First-principles data

Crystal	System	Functional	Remark	Zr-O bond length (min) [angstrom]	Maximum Zr–O bond length [angstrom]	Zr–Cl bond length to the adsorbate [angstrom]
clean m-ZrO<sub>2</sub>(-111)	surface Zr atom (bonded to 6 O, and to Cl of the adsorbate; 1.2 Å below the adsorbate-free surface's top heavy atom; one of 4 alike) beside the adsorbed product of the step HfCl4 → HfCl3* + Cl*, adsorbate coverage of 0.75 per nm²	r2SCAN+rVV10	the product may have lower forms	2.00	2.52	2.73